Simulation summary

With PBE+D3(BJ), we obtain for 2H beta-gallium(II) selenide (+2.4% biaxial strain in (0001), no Poisson relaxation) an energy relative to the unstrained cell of 8.964 meV/atom and a mean in-plane stress, positive in tension of 2.480 GPa.
Calculations on Ba4MgZnAs4 (I222) (-0.75% biaxial strain in the (001) plane) with PET-OMat-S (machine-learned potential) yield an energy relative to the unstrained cell of 0.810 meV/atom and a mean in-plane stress, positive in tension of -0.547 GPa.
Calculations on Ag2BrCl2Li (P3m1) ((0001) biaxial strain, ε = +3%) with PBE yield an energy relative to the unstrained cell of 3.923 meV/atom and a mean in-plane stress, positive in tension of 0.903 GPa.
Calculations on CoNiPt2 (Cmmm) ((010) biaxial strain, ε = -2%) with EAM (force field) yield an energy relative to the unstrained cell of 5.356 meV/atom and a mean in-plane stress, positive in tension of -3.459 GPa.
Calculations on TiSe2O6 (P21/c) (+1.5% biaxial strain in the (100) plane) with SevenNet-0 (machine-learned potential) yield an energy relative to the unstrained cell of 0.512 meV/atom and a mean in-plane stress, positive in tension of 0.171 GPa.
Calculations on AlO6Y3 (Cm) ((001) biaxial strain, ε = -1.2%) with PBEsol yield an energy relative to the unstrained cell of 2.728 meV/atom and a mean in-plane stress, positive in tension of -2.437 GPa.
Calculations on KLaO6Sn2 (P4/mmm) ((100) biaxial strain, ε = -1.6%) with PBEsol yield an energy relative to the unstrained cell of 8.081 meV/atom and a mean in-plane stress, positive in tension of -5.958 GPa.
Calculations on Al2AsP (R3m) (-1% strain applied along the [1-100] axis) with r²SCAN+D3(BJ) yield an energy relative to the unstrained cell of 0.863 meV/atom and a uniaxial stress, positive in tension of -1.289 GPa.